## Si (space group Fd-3m), ordered alloy with Mg on 1 of 16 Si sites, neutral Si15Mg cell of symmetry F-43m
RPBE results
mean lattice constant a (of the host's cell): 5.563 Å

## an isolated pair of neutral Be and Zr atoms, lowest electronic state found, spin-unrestricted
scalar-relativistic r2SCAN results
net number of unpaired spins (0.9 Å apart): 0.00
net number of unpaired spins (1 Å apart): 0.00
net number of unpaired spins (1.1 Å apart): 0.00
net number of unpaired spins (1.2 Å apart): 0.00
net number of unpaired spins (1.3 Å apart): 0.00
net number of unpaired spins (1.4 Å apart): 0.00

## gas-phase dissociative ionization e⁻ + MeOCH2CH2OMe → CH3OCH2CH2⁺ (rearranged) + OCH3 + 2 e⁻, parent molecule: 1,2-dimethoxyethane
ωB97M-V//ωB97X-D3(BJ) results
thermochemical threshold energy at 0 K: 9.42 eV

## Σ61 (954)[-111] symmetric tilt grain boundary in fcc Ir
RPBE results
remark: not checked against measurements
work of separation: 3.67 J/m²

## tetragonal (P42/nmc) ZrO2 with Ti on 12.5% of the cation sites, clamped to the polar phase's (111) plane at -2% biaxial strain, in its own lowest orientation, one quasi-random Zr28Ti4O64 cell
r2SCAN+rVV10 results
remark: the tetragonal cell is distorted, and is tetragonal only on average
effective coordination number of Ti: 4.8
mean bond length of Ti: 1.915 Å
effective coordination number of Zr: 6.5
mean bond length of Zr: 2.138 Å
effective coordination number of O: 3.1
mean bond length of O: 2.105 Å

## non-crystalline Ga-Zn oxide of metal composition Ga:Zn = 1:2, Ga atom (bonded to 4 O; 3.51 Å from the defect) at interstitial H (charge -1; as H on metal; nearest metals Zn at 1.6 Å, Zn at 1.7 Å, Zn at 2.9 Å, Ga at 3.0 Å and Zn at 3.2 Å)
r²SCAN results
remark: such values missed their lab check; a learned potential made the glass; usually not the lowest form at this charge
quadrupole coupling C_Q of ⁷¹Ga: 16.9 MHz
field-gradient asymmetry η: 0.55

## clean (111) surface of bixbyite In2O3, reaction In* + 3 Hhfac(g) → In vacancy holding 3 H + In(hfac)3(g) at a top In atom (originally bonded to 5 O), 1.78 nm² supercell
RPBE//r2SCAN+rVV10 results
remark: r2SCAN+rVV10 missed its lab check on which materials etch
overall reaction energy per atom removed: -0.73 eV

## aqueous reaction of NH3 with Si(NH2)2F–NHSiH3 (a molecular model of silicon nitride) to cleave the Si–N linkage, 3 extra explicit H2O, [etchant] = 1 M, associative pathway
ωB97M-V/C-PCM//B3LYP-D4 results
remark: this method missed its lab check
Gibbs energy of the fourth intermediate relative to the separated reactants (adduct, 25 °C): 84.2 kJ/mol
Gibbs energy of the fifth transition state relative to the separated reactants (H transfer, 25 °C): 81.6 kJ/mol
Gibbs energy of the fifth intermediate relative to the separated reactants (adduct, 25 °C): 74.9 kJ/mol
Gibbs energy of the sixth transition state relative to the separated reactants (Si-N breaks, 25 °C): 81.8 kJ/mol
Gibbs energy of the product complex relative to the separated reactants (25 °C): 7.6 kJ/mol

## tetragonal CaNi2P2 (space group #139)
RPBE results
remark: not checked against measurements
ballistic conductance per area (across the (001) plane): 0.651 ×10¹⁵ S/m²
ballistic conductance per area (across the (100) plane): 0.551 ×10¹⁵ S/m²
ballistic conductance per area (across the (110) plane): 0.555 ×10¹⁵ S/m²
ballistic conductance per area (across the (101) plane): 0.572 ×10¹⁵ S/m²
ballistic conductance per area (across the (111) plane): 0.560 ×10¹⁵ S/m²
ballistic conductance per area (mean over all planes): 0.594 ×10¹⁵ S/m²

## non-crystalline Ga-Zn oxide of metal composition Ga:Zn = 2:1, O atom (bonded to 2 Ga and 1 Zn; 2.43 Å from the defect) at an O vacancy holding two H (charge 0; as two H on metals; the missing O was bonded to 3 Ga; nearest metals Ga at 1.6 Å, Ga at 2.2 Å, Ga at 3.1 Å, Zn at 3.2 Å and Ga at 3.3 Å)
r²SCAN results
remark: such values missed their lab check; a learned potential made the glass; the sign means little, as η is near 1
quadrupole coupling C_Q of ¹⁷O: -3.48 MHz
field-gradient asymmetry η: 0.98

## CH2OH⁻ + CF3 fragmentation channel in DEA to gaseous CF3CH2OH, parent molecule: 2,2,2-trifluoroethanol
ωB97M-V//ωB97X-D3(BJ) results
remark: not checked against measurements
thermochemical threshold energy at 0 K: 4.34 eV

## InGaZnO4 (amorphous, quench rate = 270 K/ps), In atom (with a share of the trapped electrons; neighbours O at 2.07, 2.17 and 2.43 Å; nearest metal Zn at 2.87 Å; 2.94 Å from the defect) at an O vacancy holding one H (charge -1; as H on metal; the missing O was bonded to 1 In, 1 Ga and 2 Zn; nearest metals Ga at 1.9 Å, Zn at 2.4 Å, Zn at 2.5 Å, In at 2.9 Å and Ga at 3.4 Å)
r²SCAN results
remark: not checked against measurements; a learned potential made the glass; it may ionize in a larger cell; metals trap two of the electrons, and in HSE06 such forms are almost never as stable as charge +1; without the cell's charged background, about 0.2 eV higher per unit of positive charge; with the core hole its sign may differ
initial-state In 1s binding-energy shift (relative to its element's mean in the defect-free film): 0.01 eV
initial-state In 1s binding-energy shift (relative to the same atom without the defect): 0.00 eV

## Mo (space group Im-3m), Nb on Mo's site at the coherent twin boundary on (112)
RPBE on r2SCAN geometries results
remark: not checked against measurements
segregation energy (on the site nearest the fault plane, negative if bound): 0.034 eV

## C49 zirconium disilicide, r2SCAN-relaxed structure, c < a < b
GGA-PBEsol results
ballistic conductance per area (across the (001) plane): 0.379 ×10¹⁵ S/m²
ballistic conductance per area (across the (100) plane): 0.340 ×10¹⁵ S/m²
ballistic conductance per area (across the (010) plane): 0.221 ×10¹⁵ S/m²
ballistic conductance per area (across the (110) plane): 0.336 ×10¹⁵ S/m²
ballistic conductance per area (across the (101) plane): 0.351 ×10¹⁵ S/m²
ballistic conductance per area (across the (011) plane): 0.374 ×10¹⁵ S/m²

## regular Hf-O bond near the interface of HfO2/nitrided SiO2 on Si(001), 1.1 Å into the amorphous SiO2 from interface 2, the first interface of SiO2 with HfO2, total charge 0, reaction: Hf-O + H2O → Hf-OH + H-O
r2SCAN + transition-state theory with a kT/h prefactor results
remark: one path at one site in one model; no saddle lies above both ends; not checked against measurements
log10 of the zero-point-corrected forward rate per second (at 125 °C): -13.9
log10 of the zero-point-corrected forward rate per second (at 400 °C): -2.7

## LiF (space group Fm-3m), (110) surface, 15.5 Å slab, with a stepped cut in a cell of 3.99 × 5.64 Å, for the outermost F atom
r²SCAN results
Bader charge: -0.92 e
shortest F-Li distance: 1.916 Å

## bare TiN(100) versus amorphous SiO2 with 4.1 OH per nm², initial uptake of RuO4 after the inhibitor isopropanol (100 Pa; a layer with a one-molecule gap in each cell wherever it stays), precursor at 10 Pa
transition-state theory on optB88-vdW//r2SCAN+rVV10 (no better than guessing on published processes) results
remark: r2SCAN+rVV10 missed its lab check on sticking probabilities; first steps on ideal surfaces, not a film's selectivity; one patch of a glass that a learned potential made; the limits are for a further step that takes 1 s or no time; the slab has a lower form; this approach missed its lab check on selectivity; uptake on SiO2 is rough; uptake on TiN(100) is rough
lower limit of log10 of the uptake rate on TiN(100) over that on SiO2 (150 °C): 10.1
lower limit of log10 of the uptake rate on TiN(100) over that on SiO2 (250 °C): 9.0
lower limit of log10 of the uptake rate on TiN(100) over that on SiO2 (350 °C): 8.2
upper limit of log10 of the uptake rate on TiN(100) over that on SiO2 (150 °C): 22.2
upper limit of log10 of the uptake rate on TiN(100) over that on SiO2 (250 °C): 21.1
upper limit of log10 of the uptake rate on TiN(100) over that on SiO2 (350 °C): 20.3

## wurtzite AlN containing 33.3 at.% scandium relative to total cations, (0001) film, +3% biaxial strain, one Al32Sc16N48 SQS
GGA-PBEsol results
remark: the same calculation in r2SCAN+rVV10 missed its lab check; functionals disagree widely
electromechanical coupling kt²: 49.7 %

## Cu adatom on Al-terminated D513 Cu2Al3(0001), ideal, unreconstructed surface
GGA-PBEsol results
remark: not checked against measurements; another, rearranged cut of this plane is lower; this ideal face wouldn't be stable in equilibrium
effective formation energy (against the bulk, stoichiometric crystal at 300 °C): 0.16 eV

## t-ZrO2:Be (P42/nmc) with 6.25% Be on the cation sublattice and 3.12% charge-compensating V_O on the O sublattice, no applied stress, one SQS realization with cell contents Zr30Be2O62
DFT-LDA results
remark: not checked against measurements
mean optical permittivity: 5.38

## B1 magnesia, Pb atom occupying a Mg lattice site, N_defect = 1E+20 cm-3, zero defect charge
HSE06 (partly with r2SCAN force constants) + T-matrix and Boltzmann transport results
remark: the same calculation in r2SCAN missed its lab check
mean phonon-defect scattering rate from the force-constant change alone (2 THz): 0.32 ns⁻¹
mean phonon-defect scattering rate from the force-constant change alone (3 THz): 2.0 ns⁻¹
mean phonon-defect scattering rate from the force-constant change alone (4 THz): 8.9 ns⁻¹
mean phonon-defect scattering rate from the force-constant change alone (6 THz): 140 ns⁻¹
mean phonon-defect scattering rate from the force-constant change alone (8 THz): 140 ns⁻¹
mean phonon-defect scattering rate from the force-constant change alone (12 THz): 200 ns⁻¹

## gas-phase dissociative ionization e⁻ + IrMe(CO)3 → Ir(CO)3 + CH3⁺ + 2 e⁻
PBE0-D3(BJ)//ωB97X-D3(BJ) results
remark: not checked against measurements
thermochemical threshold energy at 0 K: 12.72 eV

## reaction hfac* → CF3C(O)CC(CF3)O* + H* on Al-terminated θ-CuAl2(001), hfac: hexafluoroacetylacetonate
r2SCAN+rVV10//rev-vdW-DF2 results
remark: not checked against measurements; the surface itself rearranges
reaction energy (each species adsorbed separately): 0.96 eV

## gaseous InCl2(NSi2H6), name: dichloro(disilylamido)indium
ωB97X-D3(BJ) results
Hirshfeld charge on the In atom: 0.70 e
Hirshfeld charge on each Cl atom: -0.23 e
Hirshfeld charge on the disilylamido ligand: -0.24 e